At the r2SCAN level, Ag₃SeF (space group P2₁/c, No. 14) shows a ΔEf of -0.6 eV/atom.
According to HSE06, the potassium cerium bromide KCe₂Br₈ (space group P1̄, No. 2) has a magnitude of the largest Ce magnetic moment within atomic spheres of 0.88 Bohr magnetons and a magnitude of the largest Br magnetic moment within atomic spheres of 0.16 Bohr magnetons.
At the r2SCAN level, Sr3CaBi2O9 (space group P-1) shows a DOS effective mass md* of the conduction band of 0.79 m_e, an effective DOS Nc (T = 300 K) of 1.8e+19 cm^-3, a gap to the next-higher conduction band of 1.27 eV, an effective mass of a hole (m*h) of 3.1 m_e, a valence-band density-of-states effective mass of 6.3 m_e and a VB effective density of states at 300 K of 4e+20 cm^-3.
At the r2SCAN level, Ti₁₂In₃Ga intermetallic (space group P4/mmm, No. 123) shows a fractional change in magnetic moment per fractional change in volume of 0.80 and a bulk modulus of 102 GPa.
At the r2SCAN+rVV10 level, C₆H₄ClIO (space group P2₁/c, No. 14) shows an absolute value of the nuclear quadrupole coupling constant of iodine of 1914 MHz, a position of the highest-frequency peak in the iodine NQR spectrum of 574 MHz, a Cl-site Vzz of 36.2 ×10²¹ V/m², an electric field gradient asymmetry η at the chlorine nucleus of 0.12, an absolute value of the nuclear quadrupole coupling constant of chlorine of 71.5 MHz and a position of the highest-frequency peak in the chlorine NQR spectrum of 35.8 MHz.
According to r2SCAN, Gd3O4Cl (space group Cmcm) has an effective mass of electrons along the crystallographic a axis of 0.56 m_e, an electron mass parallel to the c-axis of 0.79 m_e and an electron effective mass along [010] of 0.94 m_e.
At the r2SCAN level, Ag₅Au₆Ga intermetallic (space group Cmmm, No. 65) shows a Re εr at 633 nm wavelength of -16 and an imaginary part of the dielectric function at 633 nm of 4.9.
At the HSE06 level, the gadolinium bismuth vanadium oxide GdBi₃V₄O₁₆ (space group C222, No. 21) shows a calculated energy gap including spin-orbit interaction of 3.76 eV.
According to r2SCAN, TiVC (space group P3m1) has an absorption cross section per particle volume (C_abs/V) for a small sphere immersed in water, 400 to 700 nm of 11 μm²/μm³ and an absorption cross section per particle volume (C_abs/V) for a small sphere immersed in water, 700 to 1350 nm of 4.8 μm²/μm³.
At the r2SCAN level, CrPd₈Au₂ intermetallic (space group C2/m, No. 12) shows a Cr 3d projected DOS at the Fermi level (states/eV per Cr atom) of 1.69, a Pd 4d projected DOS at the Fermi level (states/eV per Pd atom) of 1.13 and an Au 5d projected DOS at the Fermi level (states/eV per Au atom) of 0.25.
At the r2SCAN level, AcSiBO₅ (space group P3₁21, No. 152) shows an Ac 6d electron count per atom (filled states) of 1.0, an Ac 6d-band center vs. VBM (occupied states) of -2.84 eV, an Ac 5f electron count per atom (filled states) of 0.4, an Ac 5f-band center vs. VBM (occupied states) of -2.28 eV, a Si 3p electron count per atom (filled states) of 0.9 and a Si 3p-band center vs. VBM (occupied states) of -4.20 eV.
At the r2SCAN level, CrB-type NiPr shows a maximum ρλ over the transport axes of 23.1 ×10⁻¹⁶ Ω m².